First-principles data

Task: estimate the DFT-PBE result for ScBN2 (space group C2/m).
Answer: average distance from the B site to its 6 nearest neighbors 1.914 angstrom

Q: What does MACE-MPA-0 (machine-learned potential) give for In1 Li1 O2 (space group R-3m) (remark: without LO-TO splitting)?
A: The top zone-centre optical mode is 474 1/cm.

Q: What does PBE+U give for F6 Fe1 Li1 Rh1 (space group P4_2nm)?
A: The maximum atom-resolved spin moment is 3.790 μB.

Task: estimate the rev-vdW-DF2 result for Nb3MoSe8 (space group Pmm2) (-3% biaxial strain in the (010) plane).
Answer: lattice parameter along the a axis 3.314 angstrom, b-axis lattice constant 13.03 angstrom, cell parameter along the c axis 5.745 angstrom, mass per unit volume 6.736 g/cm3, average nearest-neighbor distance ⟨d_NN⟩ 2.567 angstrom and minimum distance from Mo to its nearest neighbors 2.544 angstrom